free-standing Hf$_{0.5}$Zr$_{0.5}$O$_{2}$ slab (parent phase: polar orthorhombic Pca21, orientation: (111), cation layers: 10), polar axis c, Hf and Zr in alternate planes, with 4 H2O taken up on each face and 1 × (H⁺ taken off on the positive face and H⁺ added on the negative face) per 45 Å² cell | r2SCAN+rVV10 (remark: not checked against measurements; some molecules are loosely bound and turn easily; sensitive to the arrangement of H; the k-mesh can miss a band edge) | ionization potential E$_{vac}$ − E$_{VBM}$ at the positively polarized surface: 5.74 eV | ionization potential of the negatively polarized surface: 4.89 eV | electron affinity of the positive polar surface: 1.54 eV | χ (P⁻ surface): 0.69 eV | calculated band gap (counting any surface states): 4.21 eV